DFT results

| compound | symmetry | case | functional | remark | result |
|---|---|---|---|---|---|
| MoTi2ZrGe2 | P4mm | - | r2SCAN meta-GGA | - | cell length a 3.677 Å; lattice constant c 7.384 Å; mass density 7.121 g/cm³; mean distance to the closest neighbouring atom 2.659 Å; average distance from Mo to its 5 nearest neighbors 2.718 Å |
| TaMo2VS8 | P-6m2 | neutral interstitial S, 36-atom cell | BEEF-vdW | doubtful: the cells may differ in a second way, such as a distortion that only some of them made, so their differences needn't come from the stated change | density of states within about 0.4 eV of the Fermi energy 0.322 states/eV per atom; spin polarisation in the vicinity of the Fermi level -18.35 %; net spin magnetic moment per cell 2.389 μ_B; maximum local spin moment 0.779 μ_B |